DFT results

DFT-r2SCAN predicts that the N_i defect in molybdenum (No. 229) (supercell with 108 lattice sites) (remark: not checked against measurements) has a site preference ΔE = E(off-center N in V_Mo) − E(this configuration), with any replaced atom referenced to the bulk of 1.09 eV.

DFT-r2SCAN predicts that the F_i defect in copper dialuminide (No. 140) (modelled in a 96-site supercell of the θ phase) (remark: not checked against measurements) has a site preference energy (by which it's more stable than F off-centre on a vacant Al site, in the Al-rich limit) of 0.65 eV and a site preference energy (by which it's more stable than F off-centre on a vacant Cu site, in the Al-rich limit) of 0.92 eV.